DFT results

Calculations on hcp hafnium with MS2 yield an elastic constant C33 of 211 GPa, an elastic constant C44 of 57.2 GPa and an elastic constant C66 of 61.5 GPa. Experiment gives Hf (P63/mmc) a C33 of 196.9 GPa (hcp, single crystal, 298 K, contains 4.1 mass% Zr), a C44 of 55.7 GPa (hcp, 298 K) and a C66 of 57.2 GPa (hcp, single crystal, 73 K, contains 4.1 mass% Zr).

With r2SCAN+D3, we obtain for terbium tetraboride (P4/mbm) an elastic constant C33 of 468 GPa, an elastic constant C44 of 123 GPa and an elastic constant C66 of 144 GPa.